Computed values

Within G0W0@ωB97X-D3(BJ)//ωB97X-D3(BJ), gaseous GaMe2(vinyl) (name: dimethyl(vinyl)gallium) (remark: not checked against measurements) is found to have a binding energy of occupied level 8, counted from the highest, with levels of like energy grouped of 18.6 eV, a binding energy of occupied level 9, counted from the highest, with levels of like energy grouped of 21.8 eV, a binding energy of occupied level 10, counted from the highest, with levels of like energy grouped of 23.9 eV, a binding energy of occupied level 11, counted from the highest, with levels of like energy grouped of 25.4 eV and a binding energy of occupied level 12, counted from the highest, with levels of like energy grouped of 25.5 eV.
gaseous SiHFCl2 (name: dichlorofluorosilane) was studied in G0W0@ωB97X-D3(BJ)//ωB97X-D3(BJ) (remark: not checked against measurements), where its binding energy of occupied level 8, counted from the highest, with levels of like energy grouped equals 25.9 eV, its binding energy of occupied level 9, counted from the highest, with levels of like energy grouped equals 26.5 eV and its binding energy of occupied level 10, counted from the highest, with levels of like energy grouped equals 38.1 eV.